Simulation summary

1. amorphous InGaZnO4 of low density (5.24 g/cm³), Zn atom (bonded to 4 O; 2.99 Å from the defect) at an O vacancy (charge 0; the missing O was bonded to 1 In, 1 Ga and 1 Zn; nearest metals Ga at 1.5 Å, Zn at 1.7 Å, In at 2.3 Å, Zn at 3.0 Å and Zn at 3.2 Å): r2SCAN meta-GGA (remark: not checked against measurements; a learned potential made the glass; the structure isn't a minimum in HSE06; with the core hole its sign may differ) initial-state Zn 1s binding-energy shift (relative to its element's mean in the defect-free film) 0.23 eV, initial-state Zn 1s binding-energy shift (relative to the same atom without the defect) -0.03 eV